r²SCAN+rVV10 on rescaled rev-vdW-DF2 geometries predicts that subsurface interstitial F under the Cu(110) surface (1.8 F atoms/nm², most stable site 2.15 to 4.3 Å deep) (remark: the same calculation in rev-vdW-DF2 missed its lab check on pure metals; a whole plane shifted sideways, so it may depend on the slab's size; metastable, as a structure with a displaced host atom lies lower; reference state: has an imaginary mode, so a lower structure may lie near) has an energy with respect to surface-adsorbed F of 3.43 eV.